Calculated properties

interstitial oxygen just below the aluminum-terminated (001) surface of θ-phase CuAl$_2$, least strongly bound atom of the O adlayer (9.6 nm⁻², 7 per cell), lowest-energy site at a depth of 2.15 to 5 Å, other adatoms remaining on the surface; rev-vdW-DF2 (remark: the layer reconstructs the surface, and other reconstructions may be lower; a whole plane shifted sideways, so it may depend on the slab's size); largest shift in a host atom's position caused by all oxygen atoms in the cell 0.90 Å; host deformation energy E$_{def}$ (per cell, all O atoms combined) 2.24 eV
TS for inward diffusion of B at Si-terminated TaSi$_2$(10$\bar{1}$2), boron coverage 1.0 nm⁻², connecting the most favorable sites on the surface and at most 2.15 Å beneath it; rev-vdW-DF2; largest shift in a host atom's position 0.76 Å; elastic strain energy stored in the host lattice 0.59 eV
subsurface interstitial O under the ferromagnetic Co(0001) surface, 2.1 O atoms/nm², most stable site up to 2.15 Å deep; rev-vdW-DF2; largest shift in a host atom's position 0.28 Å; elastic strain energy stored in the host lattice 1.15 eV
the transition state for diffusion of C into the Ru(0001) surface, 1.7 C atoms/nm², between its most stable site on the surface and that up to 2.15 Å deep; rev-vdW-DF2; largest shift in a host atom's position 0.32 Å; elastic strain energy stored in the host lattice 1.34 eV
TS for C penetration into the Al/Sc-terminated Al$_3$Sc(111) surface, 1.1 × 10¹⁴ C atoms/cm², between the preferred subsurface site in the top 2.15 Å and the preferred site 2.15–4.3 Å deep; rev-vdW-DF2; largest shift in a host atom's position 0.57 Å; elastic strain energy stored in the host lattice 0.87 eV
F* on Si-terminated CoSi$_2$(111), F coverage 10.1 atoms/nm² (5 per cell), most weakly bound adatom at its most stable site, the rest staying adsorbed; rev-vdW-DF2; largest shift in a host atom's position caused by all fluorine atoms in the cell 1.05 Å; host deformation energy E$_{def}$ (per cell, all F atoms combined) 1.53 eV
atomic F on the Si-terminated tetragonal WSi2(112) surface, 1.2 F/nm², most stable site; rev-vdW-DF2; largest shift in a host atom's position 0.23 Å; elastic strain energy stored in the host lattice 0.03 eV
transition state for diffusion of C into the Ru/Si-terminated CsCl-type RuSi(110) surface, carbon coverage 1.4 nm⁻², connecting the most favorable sites on the surface and at most 2.15 Å beneath it; rev-vdW-DF2; largest shift in a host atom's position 1.08 Å; elastic strain energy stored in the host lattice 1.73 eV
subsurface F_i in Mo(110), 1.8 F atoms/nm², lowest-energy site 2.15–4.3 Å below the surface; rev-vdW-DF2; largest shift in a host atom's position 0.44 Å; elastic strain energy stored in the host lattice 2.12 eV
TS for inward diffusion of N at Si-terminated ZrSi$_2$(021), axes c < a < b, 1.6 N atoms/nm², between its most stable site on the surface and that up to 2.58 Å deep; rev-vdW-DF2; largest shift in a host atom's position 1.53 Å; elastic strain energy stored in the host lattice 1.69 eV
subsurface interstitial F under the Al/Ir-terminated IrAl(110) surface, 2.0 F atoms/nm², most stable site up to 2.15 Å deep; rev-vdW-DF2 (remark: a whole plane shifted sideways, so it may depend on the slab's size); largest shift in a host atom's position 0.61 Å; elastic strain energy stored in the host lattice 2.07 eV
H adsorbed on Al/Rh-terminated RhAl(110), 1.3 H/nm², most stable site; rev-vdW-DF2; largest shift in a host atom's position 0.06 Å; elastic strain energy stored in the host lattice 0.05 eV
atomic C on the Rh(100) surface, 1.7 C atoms/nm², most stable site; rev-vdW-DF2; largest shift in a host atom's position 0.13 Å; elastic strain energy stored in the host lattice 0.34 eV
the transition state for diffusion of H into the stepped Ir(211) surface, 1.4 H atoms/nm², between its most stable site up to 2.15 Å deep and that 2.15 to 4.3 Å deep; rev-vdW-DF2; largest shift in a host atom's position 0.16 Å; elastic strain energy stored in the host lattice 0.40 eV
subsurface F_i in Cu(111), areal fluorine concentration 2.0 nm⁻², lowest-energy configuration with the atom in the first 2.15 Å below the surface; rev-vdW-DF2; largest shift in a host atom's position 1.09 Å; elastic strain energy stored in the host lattice 1.49 eV
TS for inward diffusion of N at Al-terminated RuAl(100), 1.4 × 10¹⁴ N atoms/cm², between the preferred subsurface site in the top 2.15 Å and the preferred site 2.15–4.3 Å deep; rev-vdW-DF2; largest shift in a host atom's position 0.85 Å; elastic strain energy stored in the host lattice 2.20 eV
subsurface interstitial P under the Ni/Si-terminated NiSi(111) surface, axes b < a < c, 1.3 P atoms/nm², most stable site 2.15 to 4.3 Å deep; rev-vdW-DF2 (remark: metastable, as a structure with a displaced host atom lies over 1 eV lower); largest shift in a host atom's position 0.65 Å; elastic strain energy stored in the host lattice 2.37 eV
TS for inward diffusion of H at Al(111), hydrogen coverage 2.0 nm⁻², connecting the most favorable sites on the surface and at most 2.15 Å beneath it; rev-vdW-DF2; largest shift in a host atom's position 0.17 Å; elastic strain energy stored in the host lattice 0.09 eV
subsurface C interstitial in CoAl(110) (Al/Co termination), 1.5 C atoms/nm², lowest-energy site 2.15–4.3 Å below the surface; rev-vdW-DF2 (remark: a whole plane shifted sideways, so it may depend on the slab's size); largest shift in a host atom's position 0.67 Å; elastic strain energy stored in the host lattice 1.74 eV
TS for inward diffusion of B at Ta(110), boron coverage 1.6 nm⁻², connecting the most favorable sites on the surface and at most 2.15 Å beneath it; rev-vdW-DF2; largest shift in a host atom's position 0.43 Å; elastic strain energy stored in the host lattice 1.20 eV
O* on Si-terminated NiSi$_2$(111), O coverage 5.9 atoms/nm² (3 per cell), most weakly bound adatom at its most stable site, the rest staying adsorbed; rev-vdW-DF2 (remark: the layer reconstructs the surface, and other reconstructions may be lower; metastable, as a structure with a displaced host atom lies lower); largest shift in a host atom's position caused by all oxygen atoms in the cell 1.34 Å; host deformation energy E$_{def}$ (per cell, all O atoms combined) 2.05 eV
atomic hydrogen incorporated interstitially just below the Si-terminated (111) facet of C54 TiSi$_2$, axes a < b < c, the most weakly bound atom of an adsorbed layer of 10.3 H atoms/nm² (7 per cell), with the others left on the surface, most stable site up to 2.15 Å deep; rev-vdW-DF2 (remark: the clean surface is partly reconstructed; the layer reconstructs the surface, and other reconstructions may be lower); largest shift in a host atom's position caused by all hydrogen atoms in the cell 1.15 Å; host deformation energy E$_{def}$ (per cell, all H atoms combined) 1.45 eV
the transition state for diffusion of H into the Al-terminated Al3Ti(110) surface, 1.4 H atoms/nm², between its most stable site up to 2.15 Å deep and that 2.15 to 4.3 Å deep; rev-vdW-DF2; largest shift in a host atom's position 0.29 Å; elastic strain energy stored in the host lattice 0.15 eV
transition state for diffusion of H into the Si-terminated tetragonal MoSi2(112) surface, H coverage 9.7 nm⁻² (8 per cell), least strongly bound atom between its lowest-energy surface and subsurface (depth ≤ 2.15 Å) sites, others stay on the surface; rev-vdW-DF2; largest shift in a host atom's position caused by all hydrogen atoms in the cell 0.52 Å; host deformation energy E$_{def}$ (per cell, all H atoms combined) 1.13 eV